DFT results

## TiCrO4 (space group Cmmm)
PBE results
volume: 10.2 Å³/atom

## anatase-type ZrO2 (space group I41/amd), (110) surface, 5.6 Å film
PBEsol results
E_vac − E_CBM: 2.77 eV
lab value: ZrO2 (phase not stated): electron affinity 2.4 eV